When substitutional nitrogen (N_O) near the interface in an amorphous HfO2-on-InGaZn4O7 stack, both layers amorphous (depth in a-InGaZn4O7 = 0.5 Å, relative to interface 1) is calculated with HISS (remark: one site in one model; a metastable level in HSE06; the defect moves or rebonds away from this site; the same calculation in HSE06 missed its lab check), the transition level above valence band of amorphous InGaZn4O7 (+4/+3) is 1.71 eV.